When a free-standing (001) film of 6 cation layers cut from polar orthorhombic (Pca21) HfO2 (polar axis c, with 3 H2O taken up on each face per 26 Å² cell, faces named by its polarization as cut) is calculated with HSE06 on r²SCAN+rVV10 geometries (remark: not checked against measurements; the film left that phase as it relaxed, and what it became depends on the search; some molecules are loosely bound and turn easily; sensitive to the arrangement of H; the k-mesh can miss a band edge), the ionisation energy at the polarisation's negative face is 5.62 eV, the electron affinity χ of the positively poled surface is 1.69 eV, the electron affinity (EA) on the face with negative polarisation charge is 0.80 eV and the calculated band gap (counting any surface states) is 4.82 eV.
When a free-standing (111) film of 6 cation layers cut from polar orthorhombic (Pca21) HfO2 (polar axis c, 1×2 cell, with 2 × (OH⁻ added on the positive face and H⁺ added on the negative face), doped with 1 Si for Hf per 90 Å² cell, dopants in the middle layers) is calculated with r²SCAN+rVV10 (remark: not checked against measurements; sensitive to the arrangement of H; the k-mesh can miss a band edge), the ionization potential of the positively poled surface is 6.50 eV, the ionisation energy at the polarisation's negative face is 6.24 eV, the electron affinity χ of the positively poled surface is 1.92 eV, the electron affinity (EA) on the face with negative polarisation charge is 1.66 eV and the calculated band gap (counting any surface states) is 4.58 eV.
We ran r²SCAN+rVV10 on a freestanding (110)-oriented rutile SnO2 (P42/mnm) film 6 cation layers thick (bare 2×1 supercell of 43 Å² with 2 Al substituting for Sn and 1 O vacancy, dopants in cation layer 2 from the surface) (remark: not checked against measurements; the k-mesh can miss a band edge) and found that its dopant-side surface ionization potential is 7.77 eV, its E_vac − E_VBM at the far surface is 7.71 eV, its depth of the conduction band minimum below the vacuum level of the face near the dopants is 6.45 eV, its surface electron affinity on the side of the slab furthest from the dopant atoms is 6.39 eV and its calculated band gap (counting any surface states) is 1.32 eV.
We ran r²SCAN+rVV10 on an unsupported 6-cation-layer (100) slab cleaved from ferroelectric o-ZrO2 (Pca21) (polar axis c, 1×2 cell, bare, doped with 1 Y for Zr and 1 interstitial H per 51 Å² cell, dopants in the middle layers) (remark: not checked against measurements; the doped film is only metastable; the k-mesh can miss a band edge) and found that its surface ionization potential on the side where the vacuum level lies higher is 7.58 eV, its surface ionization potential on the side where the vacuum level lies lower is 7.22 eV, its electron affinity of the surface with the higher vacuum level is 3.91 eV, its electron affinity of the surface with the lower vacuum level is 3.55 eV and its calculated band gap (counting any surface states) is 3.67 eV.
When a free-standing (101) film of 8 cation layers cut from polar orthorhombic (Pca21) Hf0.5Zr0.5O2 (polar axis c, Hf and Zr in alternate planes, with 1 HF taken up on each face per 37 Å² cell) is calculated with one-shot HSE06 on r²SCAN+rVV10 orbitals and geometries (remark: not checked against measurements; it may have no barrier to the lower form; sensitive to the arrangement of H; only metastable; the k-mesh can miss a band edge), the ionization potential of the positively poled surface is 6.73 eV, the ionisation energy at the polarisation's negative face is 8.94 eV, the electron affinity χ of the positively poled surface is 2.12 eV, the electron affinity (EA) on the face with negative polarisation charge is 4.33 eV and the calculated band gap (counting any surface states) is 4.61 eV.
We ran one-shot HSE06 on r²SCAN+rVV10 orbitals and geometries on an unsupported (-111) nanosheet comprising 6 cationic layers of m-ZrO2 (P21/c) (with 2 H2O taken up on each face, doped with 1 Si for Zr per 44 Å² cell, dopants in the middle layers) (remark: not checked against measurements; sensitive to the arrangement of H; the k-mesh can miss a band edge) and found that its surface ionization potential on the side where the vacuum level lies higher is 7.42 eV, its surface ionization potential on the side where the vacuum level lies lower is 6.96 eV, its electron affinity of the surface with the higher vacuum level is 2.19 eV, its electron affinity of the surface with the lower vacuum level is 1.73 eV and its calculated band gap (counting any surface states) is 5.23 eV.
We ran one-shot HSE06 on r²SCAN+rVV10 orbitals and geometries on a freestanding (100)-oriented rutile SnO2 (P42/mnm) film 6 cation layers thick (cell: 2×1, cell area: 30 Å², HF uptake: 3 per face per cell) (remark: not checked against measurements; some molecules are loosely bound and turn easily; sensitive to the arrangement of H; the k-mesh can miss a band edge) and found that its ionisation energy I (mean of top and bottom faces) is 9.75 eV, its electron affinity χ (two-surface average) is 6.41 eV and its calculated band gap (counting any surface states) is 3.33 eV.
We ran r²SCAN+rVV10 on a freestanding GeO2 thin film with (110) surfaces and 2 cation layers derived from the orthorhombic α-PbO2-type structure (Pbcn) (hkl relative to a 4.3 Å × 5.3 Å × 4.8 Å cell, unpassivated) (remark: the same calculation in HSE06 missed its lab check; the k-mesh can miss a band edge) and found that its mean bulk-based ionization potential (IP) of the top and bottom surfaces is 8.32 eV.
When a free-standing (111) film of 6 cation layers cut from polar orthorhombic (Pca21) Hf0.5Zr0.5O2 (polar axis c, Hf and Zr in alternate planes, with 1 × (OH⁻ added on the positive face and H⁺ added on the negative face), doped with 1 Si for Hf per 45 Å² cell, dopants in the middle layers) is calculated with one-shot HSE06 on r²SCAN+rVV10 orbitals and geometries (remark: not checked against measurements; sensitive to the arrangement of H; the k-mesh can miss a band edge), the ionization potential of the positively poled surface is 7.36 eV, the ionisation energy at the polarisation's negative face is 6.40 eV, the electron affinity χ of the positively poled surface is 2.32 eV, the electron affinity (EA) on the face with negative polarisation charge is 1.35 eV and the calculated band gap (counting any surface states) is 5.05 eV.
When a free-standing (100) film of 6 cation layers cut from polar orthorhombic (Pca21) Hf0.5Zr0.5O2 (polar axis c, Hf and Zr in alternate planes, 1×2 cell, bare, doped with 1 Ce for Hf per 51 Å² cell, dopants in the second cation layer at the face with the lower vacuum level before doping) is calculated with one-shot HSE06 on r²SCAN+rVV10 orbitals and geometries (remark: not checked against measurements; the k-mesh can miss a band edge), the surface ionization energy, face with the higher undoped-film vacuum level is 8.35 eV, the ionization energy of the face with the lower pre-doping vacuum level is 8.11 eV, the electron affinity at the face with the higher vacuum level before doping is 3.89 eV, the EA of the face with the lower vacuum level before doping is 3.64 eV and the calculated band gap (counting any surface states) is 4.46 eV.
When an unsupported 6-cation-layer (100) slab cleaved from ferroelectric o-Hf0.5Zr0.5O2 (Pca21) (polarization on c, alternating Hf and Zr layers, (1×2) cell, bare surfaces, 1 Be-for-Hf substitution and 1 O vacancy per 51 Å² cell, dopants in the middle layers) is calculated with r²SCAN+rVV10 (remark: not checked against measurements; the doped film is only metastable; the k-mesh can miss a band edge), the surface ionization energy, face with the higher undoped-film vacuum level is 7.59 eV, the ionization energy of the face with the lower pre-doping vacuum level is 6.78 eV, the electron affinity at the face with the higher vacuum level before doping is 4.36 eV, the EA of the face with the lower vacuum level before doping is 3.55 eV and the calculated band gap (counting any surface states) is 3.23 eV.
We ran one-shot HSE06 on r²SCAN+rVV10 orbitals and geometries on a free-standing (001) film of 6 cation layers cut from monoclinic (P21/c) Hf0.5Zr0.5O2 (Hf and Zr in alternate planes, 2×1 cell, bare, doped with 1 La for Hf and 1 interstitial H per 53 Å² cell, dopants in the middle layers) (remark: not checked against measurements; the k-mesh can miss a band edge) and found that its surface ionization energy, face with the higher undoped-film vacuum level is 8.36 eV, its ionization energy of the face with the lower pre-doping vacuum level is 8.12 eV, its electron affinity at the face with the higher vacuum level before doping is 3.25 eV, its EA of the face with the lower vacuum level before doping is 3.00 eV and its calculated band gap (counting any surface states) is 5.11 eV.
When a free-standing (110) film of 6 cation layers cut from rutile (P42/mnm) GeO2 (2×1 cell, bare, doped with 2 Al for Ge and 1 O vacancy per 36 Å² cell, dopants in the outermost cation layer) is calculated with one-shot HSE06 on r²SCAN+rVV10 orbitals and geometries (remark: not checked against measurements; the k-mesh can miss a band edge), the dopant-side surface ionization potential is 7.63 eV, the E_vac − E_VBM at the far surface is 8.36 eV, the depth of the conduction band minimum below the vacuum level of the face near the dopants is 4.95 eV, the surface electron affinity on the side of the slab furthest from the dopant atoms is 5.68 eV and the calculated band gap (counting any surface states) is 2.68 eV.
We ran one-shot HSE06 on r²SCAN+rVV10 orbitals and geometries on a free-standing (100) film of 6 cation layers cut from cubic (fluorite, Fm-3m) CeO2 (with 1 × (O added as a peroxide) on each face per 29 Å² cell) (remark: not checked against measurements; the k-mesh can miss a band edge) and found that its ionisation energy I (mean of top and bottom faces) is 7.54 eV.
When an unsupported 8-cation-layer (011) slab cleaved from ferroelectric o-ZrO2 (Pca21) (polarization along c, NH substituted for O on both surfaces, 1 per surface per 38 Å² cell) is calculated with r²SCAN+rVV10 (remark: not checked against measurements; it may have no barrier to the lower form; sensitive to the arrangement of H; only metastable; the k-mesh can miss a band edge), the ionization potential of the positively poled surface is 5.13 eV, the ionisation energy at the polarisation's negative face is 6.20 eV, the electron affinity χ of the positively poled surface is 2.02 eV, the electron affinity (EA) on the face with negative polarisation charge is 3.09 eV and the calculated band gap (counting any surface states) is 3.12 eV.
When an unsupported 6-cation-layer (001) slab cleaved from ferroelectric o-ZrO2 (Pca21) (P ∥ c, 1×2 supercell of area 53 Å², 2 OH⁻/H⁺ adsorbate pairs on the +/− polar faces, 2 La on Zr sites plus 1 V_O, dopants in the first cation layer at the − face) is calculated with r²SCAN+rVV10 (remark: not checked against measurements; sensitive to the arrangement of H; the k-mesh can miss a band edge), the ionization potential of the positively poled surface is 6.64 eV, the ionisation energy at the polarisation's negative face is 5.27 eV, the electron affinity χ of the positively poled surface is 2.64 eV, the electron affinity (EA) on the face with negative polarisation charge is 1.27 eV and the calculated band gap (counting any surface states) is 4.01 eV.